Computed values

Within r²SCAN with HSE06 band edges, Ti/3C-SiC(110) (remark: this method failed its lab check) is found to have a ΦBn of 0.15 eV and a ΦBp of 2.07 eV. Experimentally, Ti on SiC (3C) has a Schottky barrier for electrons of 0.53 eV (n-type, as-deposited contact). Experimentally, Ti on SiC (4H) has a Schottky barrier for holes of 2.07 eV (1.2e+16 carriers per cm³, 300 K, p-type, C-V).

Within HSE, O_P at the TiN(001)/InP(001) interface (1.43 × 10¹⁴ atoms per square centimeter) (remark: a nearly equal site gives another shift; the Fermi level reaches a band edge; this method puts another site lower; a lone dopant may differ; an idealized interface; the same calculation in r2SCAN failed its lab check on Si and Ge) is found to have an electron barrier height of 0.00 eV and a hole barrier height of 1.35 eV.

AuCu on AlN(0001) was studied in r²SCAN with HSE06 band edges (remark: this method failed its lab check), where its ΦBn equals 2.36 eV and its ΦBp equals 3.24 eV.

a Fd-3m HfW2(110) contact on Fm-3m Cs2PbCl6(110) was studied in r²SCAN+rVV10 with HSE06 band edges (remark: this method failed a lab check: a barrier's change between two metals on one substrate), where its ΦBn equals 0.35 eV and its ΦBp equals 2.07 eV.

Within r²SCAN with hybrid band edges, the a-Sr0.9Ga0.1O1.05/GaN heterojunction (remark: a learned potential made the glass; this method failed a lab check: barrier for electrons) is found to have a CBO (barrier for electrons) of 1.203 eV.

Zr in place of Ni at the interface of NiSi(100) on Si(111) (1.3×10¹⁴ per cm²) was studied in HSE (remark: another sort of site lies lower; an idealized interface; the same calculation in r2SCAN failed its lab check), where its electron barrier height equals 0.54 eV and its hole barrier height equals 0.61 eV.

AuGa on Ge(110) was studied in r²SCAN with HSE06 band edges (remark: this method failed its lab check), where its ΦBn equals 0.69 eV and its ΦBp equals -0.04 eV.

Within r²SCAN+rVV10 with HSE06 band edges, I4/mmm MoSi2(001) on I4/mmm Ba2ZnN2(001) (remark: this method failed a lab check: a barrier's change between two metals on one substrate) is found to have a ΦBn of 0.97 eV and a ΦBp of 0.22 eV.

Sb(0001)/BaO-terminated BaZrO3(001) (cubic perovskite type) was studied in r²SCAN+rVV10 with HSE06 band edges, where its ΦBn equals 2.99 eV.

Within r²SCAN+rVV10 with HSE06 band edges, monolayer WS2 on Au(110) (remark: this method failed a lab check: a barrier's change between two contacts, against spectra) is found to have a ΦBn of 0.621 eV and a ΦBp of 1.445 eV.

Within r²SCAN with hybrid band edges, amorphous Zn0.9Ta0.1O0.7N0.3 on GaN (remark: a learned potential made the glass; this method failed a lab check: barrier for electrons) is found to have a CBO (barrier for electrons) of -0.583 eV.

Within r²SCAN with HSE06 band edges, YAu/SiGe(110) (remark: this method failed its lab check) is found to have a ΦBn of 0.66 eV and a ΦBp of 0.38 eV.